Simulation summary

Q: What does r2SCAN+DMFT at 600 K give for LaCu3O4 (Pm-3n) (double counting: following, bands: r2scan, kelvin: 600) (remark: with mostly assumed scattering)?
A: The thermoelectric power factor S²σ of the paramagnetic phase at 600 K from DMFT is 0.0 μW/(cm K²) and the κ_e(600 K) from paramagnetic DMFT is 10.7 W/m-K.

Q: What does r2SCAN+DMFT at 600 K give for KBa₂CrNbReO₉ (P3m1, trigonal) (double counting: following, bands: r2scan, kelvin: 600) (remark: sensitive to the assumed scattering)?
A: The thermoelectric power factor S²σ of the paramagnetic phase at 600 K from DMFT is 2.6 μW/(cm K²).

Task: estimate the r2SCAN+DMFT at 600 K with a fixed double counting result for Fe4GeSe6 (P-4m2) (double counting: fixed, bands: r2scan, kelvin: 600).
Answer: thermoelectric power factor S²σ of the paramagnetic phase at 600 K from DMFT 0.0 μW/(cm K²)

Task: estimate the r2SCAN+DMFT at 600 K result for LiBa4CrRe2O12 (R-3m) (double counting: following, bands: r2scan, kelvin: 600) (remark: with mostly assumed scattering).
Answer: thermoelectric power factor S²σ of the paramagnetic phase at 600 K from DMFT 2.3 μW/(cm K²) and κ_e(600 K) from paramagnetic DMFT 3.6 W/m-K

Q: What does r2SCAN+DMFT at 600 K with a fixed double counting give for ScMn₂Pd₉ (P4/mmm, tetragonal) (remark: sensitive to the assumed scattering)?
A: The thermoelectric power factor S²σ of the paramagnetic phase at 600 K from DMFT is 2.4 μW/(cm K²).

Task: estimate the r2SCAN+DMFT at 600 K with no U on the anions and a fixed double counting result for Mg₂MnAu₃Sb₃ (Imm2, orthorhombic) (double counting: fixed, bands: r2scan, kelvin: 600) (remark: sensitive to the assumed scattering).
Answer: thermoelectric power factor S²σ of the paramagnetic phase at 600 K from DMFT 12.6 μW/(cm K²)

Q: What does r2SCAN+DMFT at 600 K give for Mg2MnIrO6 (R3) (double counting: following, bands: r2scan, kelvin: 600) (remark: with mostly assumed scattering)?
A: The thermoelectric power factor S²σ of the paramagnetic phase at 600 K from DMFT is 14.9 μW/(cm K²).

Q: What does r2SCAN+DMFT at 600 K with a fixed double counting give for LiFe2Ru6Al3 (Immm) (double counting: fixed, bands: r2scan, kelvin: 600) (remark: with mostly assumed scattering)?
A: The thermoelectric power factor S²σ of the paramagnetic phase at 600 K from DMFT is 13.5 μW/(cm K²) and the κ_e(600 K) from paramagnetic DMFT is 22.7 W/m-K.